First-principles data

When CuZnInSb2 (Pmmm) is calculated with DFT-PBE, the lattice constant a is 3.138 Å, the lattice constant b is 3.947 Å, the lattice constant c is 9.551 Å, the density is 6.840 g/cm³, the mean distance to the nearest neighbour is 2.765 Å and the shortest distance from In to its first shell of neighbours is 3.122 Å.